DFT results

* NbOFCl monolayer adopting the NbOI2 structure, bridging Cl and F alternating, metals dimerized across Cl, in a form with the metals paired across the other halogen, from a polar start, on its own relaxed lattice: r²SCAN+rVV10 (remark: not checked against measurements) energy change on going from the polar form to this one 609.43 meV per 8-atom cell